Simulation summary

[PET-OMAD-S+D3(BJ) (machine-learned potential)] W4S5Se3 in Pm, Pm order with 18% unlike pairs: ΔE relative to the Pm ordered structure (25% unlike pairs) = 3.315 meV/atom